DFT results

* Ga2AlInO6 (R3): RPBE+D3 (remark: doubtful: it includes the strain energy of another functional's geometry) mixing enthalpy with respect to R3 InAl<sub>3</sub>O<sub>6</sub> and R3 InGa<sub>3</sub>O<sub>6</sub> 4.365 meV atom⁻¹
* rhombohedral indium aluminum gallium oxide (InAl<sub>2</sub>GaO<sub>6</sub>) (R3): HSE06 (remark: doubtful: it includes the strain energy of another functional's geometry) mixing enthalpy with respect to R3 InAl<sub>3</sub>O<sub>6</sub> and R3 InGa<sub>3</sub>O<sub>6</sub> 11.78 meV atom⁻¹